CH3CH2CCH on Co/Si-terminated CoSi2(110) | r2SCAN+rVV10//rev-vdW-DF2 (remark: the same calculation in rev-vdW-DF2 missed its lab check) | adsorption energy (negative values indicate binding) -2.98 eV | formation energy with CH4(g) and H2(g) as reference states 3.06 eV
AlH(CH3)I adsorbed on Al/Cu-terminated θ-CuAl2(101) | RPBE//rev-vdW-DF2 (remark: the same calculation in rev-vdW-DF2 missed its lab check) | adsorption energy (negative values indicate binding) -0.90 eV | formation energy (reference phases: Al(s), CH4(g), HI(g), H2(g)) -0.80 eV